Computed values

1. ScInTe2 in P-3m1: GGA-PBEsol V/N 29.7 Å³ per atom
2. CdCr2TiO6 in R3: mTASK net magnetic moment μ 0.60 μ_B/atom
3. Li4CrFe3O8 in P2/m: GGA-PBEsol net magnetic moment μ 0.38 μ_B/atom
4. Sr2Pb3O8 in C2/m: GGA-PBEsol V/N 16.4 Å³ per atom
5. CoNiAg2 in P-6m2: EAM (force field) (remark: without LO-TO splitting) top zone-centre optical mode 234 cm-1
6. TiPd in P4/nmm: optB86b-vdW (remark: doubtful: it includes the strain energy of another functional's geometry) enthalpy of formation -0.52 eV/atom
7. FePd7 in Fm-3m: GGA-PBEsol net magnetic moment μ 0.65 μ_B/atom
8. KIrS2 in R-3m: r2SCAN meta-GGA enthalpy of formation -0.88 eV/atom
9. K2H2Te in C2/c: GGA-PBEsol elastic Debye temperature θ_D 156.0 K
10. perovskite KNiF3, -1.5% biaxial strain in the (001) plane: GGA-PBEsol net magnetic moment μ 0.00 μ_B/atom
11. antiperovskite Ca3SnO in Pm-3m, -1.5% uniaxial strain along [111]: HSE06 hybrid DFT theoretical direct gap E_g,dir 0.424 eV, elastic strain energy 2.185 meV atom⁻¹, σ_uniaxial (tensile > 0) -1.955 GPa
12. SrAg2S2 in I4_1/amd, +1.5% uniaxial strain along [100]: LAK directional harmonic mean hole mass ⟨1/m_h*⟩⁻¹ 0.584 m_e
13. WSn3S4Se4 in R3m: SevenNet-l3i5 (machine-learned potential) elastic stiffness c44 14.87 GPa, Poisson's ratio ν_H in the Hill approximation 0.291, polycrystalline longitudinal elastic wave velocity v_l 3.084 km s⁻¹, v_t (polycrystal) 1.675 km s⁻¹, elastic Debye temperature θ_D 188.0 K
14. InPS in C2/m: DFT-LDA (remark: doubtful: it includes the strain energy of another functional's geometry) enthalpy of formation -0.27 eV/atom
15. CsIrF6 in R-3m, +0.75% uniaxial strain along [0001]: MACE-MPA-0 (machine-learned potential) elastic strain energy 0.097 meV atom⁻¹, σ_uniaxial (tensile > 0) 0.195 GPa
16. TiPt2Al in P4/mmm, -3% biaxial strain in the (001) plane: rev-vdW-DF2 near-Fermi-level density of states (DOS, window half-width ≈ 0.2 eV) 0.533 states/eV per atom, average v_F 4.434 10⁵ m/s, half-trace of the in-plane stress tensor (compression negative) -7.398 GPa